Calculated properties

compound & system & theory & remark & binding energy (positive if bound) relative to interstitial H 3.5 Å into the amorphous HfO$_{2}$, Fermi level at the VBM of amorphous La$_{2}$O$_{3}$ [eV] \\
\hline
V_O with added H near the a-La$_{2}$O$_{3}$/a-HfO$_{2}$ interface & a-HfO$_{2}$ side of interface 1, d = 0.5 Å & r²SCAN & one site in one model; a lower structure may be missing; the passivant doesn't stay bonded at the defect; includes a wider rearrangement of the stack; not checked against measurements & 0.72 \\